Computed values

| compound | symmetry | system | functional | average C–C bond length over 3 bonds to the defect C [Å] |
|---|---|---|---|---|
| 4H-SiC | P63mc, #186 | C-on-Si antisite next to Si-site Ga, 4H structure, net charge -1, Cs-symmetric geometry | RPBE at r2SCAN's lattice | 1.655 |